Q: What does DFT (PBEsol) give for Bi substituting for Pd (site 3 of 3) in vysotskite (PdS) (P42/m) (1 in 16)?
A: The substitution energy E$_{sub}$ is 0.77 eV.

Task: estimate the r2SCAN meta-GGA result for a sulfur-for-phosphorus substitution (site 1 of 5) in Al$_{3}$B$_{5}$P$_{5}$As$_{3}$ (P3m1, trigonal) (on 1 of 15 sublattice sites) (remark: doubtful: the cells may differ in a second way, such as a distortion that only some of them made, so their differences needn't come from the stated change).
Answer: avg. dopant–NN distance (4 neighbors) 2.279 Å

Q: What does MS-PBEl give for the (100) surface of Sr2Cu2ZnO2S2 (I4/mmm) (4.0 Å film)?
A: The ionization potential is 1.87 eV.

Q: What does HSE06 hybrid DFT give for Hf4TiZn5 (P4/mmm)?
A: The E$_{form}$ is -0.18 eV/atom.